r2SCAN+rVV10 gives Ca2ZnSb2 (Cmc21) a potential-well depth of the polar phase (upper limit) of 42.7 meV per atom and an energy difference ΔE (non-polar reference minus polar structure) of 42.7 meV per atom.

r²SCAN predicts that Sr₄Zr₄O₁₁ (Pm) has a potential-well depth of the polar phase (upper limit) of 11.2 meV per atom and an energy difference ΔE (non-polar reference minus polar structure) of 11.2 meV per atom.

r2SCAN+rVV10 predicts that Ge₅Te₄S (Imm2) has a potential-well depth of the polar phase (upper limit) of 31.1 meV per atom and an energy difference ΔE (non-polar reference minus polar structure) of 31.1 meV per atom.

r2SCAN+rVV10 predicts that Ca₂MgSb₂ (Cmc2₁) has a potential-well depth of the polar phase (upper limit) of 40.1 meV per atom and an energy difference ΔE (non-polar reference minus polar structure) of 40.1 meV per atom.